With a mean-field microkinetic model on RPBE//rev-vdW-DF2 (worse than guessing on published processes), we obtain for thermal atomic layer deposition of Rh on Rh(111) from Rh(CH2CHCH2)3 and H2, with Rh(CH2CHCH2)3 dosed first (doses: 10 Pa for 2 s then 100 Pa for 10 s, with 5 s purges) (remark: this model missed its lab check; the model has no sink for the precursor's carbon, so any that stays limits growth; no growth of Rh; that may be false, as this functional puts deposition too far uphill) a net Rh GPC at 100 °C of 0.00 atoms/nm², a net Rh GPC at 200 °C of 0.00 atoms/nm², a net Rh GPC at 300 °C of 0.00 atoms/nm² and a net Rh GPC at 400 °C of 0.00 atoms/nm².